[Boltzmann equation in PET-MAD, on a structure that the potential relaxed and DFT didn't] α-quartz beryllium fluoride, temperature: 300: coherence fraction κC/κL at room temperature (MLIP, BTE) = 18 %, 4ph share of the total scattering rate of heat-carrying phonons at room temperature (phonon BTE with an ML potential) = 19 %, phonon mean-free-path at a normalised accumulated thermal conductivity of 0.5 at room temperature (Peierls–Boltzmann equation, ML interatomic potential) = 2.6 nm
[r2SCAN+rVV10] perovskite KZnF3 in Pm-3m: formation energy per atom = -2.88 eV atom⁻¹